Computed values

LaNiGa2 [Cmmm, orthorhombic] by r2SCAN meta-GGA => G-modulus 49 GPa, Young's modulus 125 GPa
Cd4TeS3 [Pmn2_1, orthorhombic] by r2SCAN+rVV10 => G-modulus 15 GPa, Young's modulus 41 GPa
(100) Fe3AuN surface [Pm-3m, cubic] by r2SCAN meta-GGA => surface energy γ 1.59 J/m^2
Cs4MgF6 [R-3c, rhombohedral] by r2SCAN+rVV10 => magnetic moment per atom 0.00 μB per atom